Computed values

MnInCrO4 (space group Imma) by r²SCAN + spin-orbit coupling → μ_orb of Cr (spins ∥ [0 1 −0.34]) -0.025 μ_B
RhMn3Te8 (space group R-3m) by r²SCAN + spin-orbit coupling → orbital moment of Mn for c-axis magnetisation 0.058 μ_B, orbital magnetic moment of manganese with spins along the a axis 0.056 μ_B
TiMnSr2O6 (space group P4/mmm) by r²SCAN + spin-orbit coupling → orbital moment of Mn for c-axis magnetisation -0.016 μ_B, orbital magnetic moment of manganese with spins along the a axis -0.014 μ_B
Al3FeLa3Ge2 (space group P-62m) by r²SCAN + spin-orbit coupling → orbital moment of La for c-axis magnetisation -0.008 μ_B, orbital moment of Fe for c-axis magnetisation 0.069 μ_B, orbital magnetic moment of iron with spins along the a axis 0.051 μ_B
Mn2CsP2 (space group I4/mmm) by r²SCAN + spin-orbit coupling → orbital moment of Mn for c-axis magnetisation 0.005 μ_B, orbital magnetic moment of manganese with spins along the a axis 0.008 μ_B
Fe2NiCuN (space group P4/mmm) by r²SCAN + spin-orbit coupling → orbital moment of Fe for c-axis magnetisation 0.057 μ_B, Fe orbital moment for magnetization along [110] 0.046 μ_B
Mn3V2Zr (space group P4/mmm) by r²SCAN + spin-orbit coupling → orbital moment of Zr for c-axis magnetisation -0.029 μ_B, orbital magnetic moment of zirconium with spins along the a axis -0.019 μ_B
CoYGe (space group P4/nmm) by r²SCAN + spin-orbit coupling → Y orbital moment for magnetization along [1 −1 0] -0.008 μ_B, Y orbital moment for magnetization along [110] -0.010 μ_B, Co orbital moment for magnetization along [110] 0.067 μ_B
Nb2VFe (space group P4/mmm) by r²SCAN + spin-orbit coupling → orbital moment of V for c-axis magnetisation -0.028 μ_B, orbital magnetic moment of iron with spins along the a axis 0.039 μ_B
CoFeBaAs2 (space group I-4m2) by r²SCAN + spin-orbit coupling → orbital moment of Fe for c-axis magnetisation 0.061 μ_B
PtPd6Co (space group C2/m) by r²SCAN + spin-orbit coupling → μ_orb of Co (spins ∥ [1 0 0.37]) 0.083 μ_B, μ_orb of Pt (spins ∥ [1 0 0.37]) 0.167 μ_B
CoFeGe4 (space group Cmmm) by r²SCAN + spin-orbit coupling → orbital magnetic moment of iron with spins along the a axis 0.010 μ_B, orbital magnetic moment of cobalt with spins along the a axis 0.027 μ_B, orbital magnetic moment of iron with spins along the b axis 0.017 μ_B
Fe2CoGaN (space group P4/mmm) by r²SCAN + spin-orbit coupling → orbital moment of Fe for c-axis magnetisation 0.016 μ_B, orbital magnetic moment of iron with spins along the a axis 0.044 μ_B, orbital magnetic moment of cobalt with spins along the a axis 0.025 μ_B
LiGa4VO8 (space group C2/m) by r²SCAN + spin-orbit coupling → μ_orb of V (spins ∥ [0.13 0 1]) -0.033 μ_B
CrScCsCl6 (space group C2) by r²SCAN + spin-orbit coupling → orbital magnetic moment of chromium with spins along the b axis -0.009 μ_B
Pt9CrMg2 (space group P4/mmm) by r²SCAN + spin-orbit coupling → orbital magnetic moment of chromium with spins along the b axis 0.075 μ_B, orbital magnetic moment of chromium with spins along the a axis 0.067 μ_B